Crystal, Symmetry, System, Theory, Remark, Result
D022 NbPd₃, #139, -, PET-OMAD-S (machine-learned potential), -, compression modulus 209 GPa
zirconium niobium nitride Zr₃NbN₄, #221, on the lattice of Ti3NbN4, r²SCAN, -, DOS near EF (about ±0.2 eV) 0.320 states/eV per atom
Y₂TlAg intermetallic, #225, -, GGA-PBEsol, -, compression modulus 70 GPa
InAlP2, P3m1, -, GGA-PBEsol, without LO-TO splitting, ω_max(Γ) 410 cm-1